First-principles data

When a sheet of Sn2STe (+2% biaxial strain in its plane) is calculated with LAK, the valence band maximum below the vacuum level is 4.3 eV. We ran revPBE on an isolated sheet of PbSnO2 (uniaxial strain of -0.75% parallel to the shortest primitive vector) (remark: doubtful) and found that its valence band maximum below the vacuum level is 5.4 eV. We ran HSE06@PBE on an isolated sheet of ordered W0.5Mo0.5S2 (uniaxial ΔL/L0 = +0.75% along the in-plane direction orthogonal to a shortest lattice vector) and found that its valence band maximum below the vacuum level is 6.0 eV. We ran r²SCAN on a sheet of MoSeTe (remark: doubtful) and found that its valence band maximum below the vacuum level is 4.9 eV.